crystal; space group; theory; remark; enthalpy of formation [eV/atom]
Ge2S3Se; Cm; HSE06+D3(BJ); -; -0.4
Sc₂TiSiC; P4/mmm; LDA; doubtful: it includes the strain energy of another functional's geometry; -0.7
YPt₂Ag₃; Imm2; r2SCAN; -; -0.5
Cu2IrGa; P4/mmm; RPA@r2SCAN; -; -0.2
MgYSn₂; I4/mmm; r2SCAN+D3(BJ)+SOC; -; -0.5
MgCd₂HgSe₄; Amm2; PET-OMat-S+D3(BJ) (machine-learned potential); -; -0.6
Ge4SSe2Te; R3m; SOGGA11; doubtful: it relaxed to a cell whose proportions differ from the given one's by over 8%; -0.2
KICl; Cm; HSE06; -; -1.3
Zr4GeSi; I422; HSE06; -; -0.9
MgTiF₆; R3̄; PBEsol; -; -3.5
Hf₂ZnGa₃; R3̄m; rev-vdW-DF2; -; -0.4
TaTiMo₂Si₄; Pm; rev-vdW-DF2; doubtful: it includes the strain energy of another functional's geometry; -0.4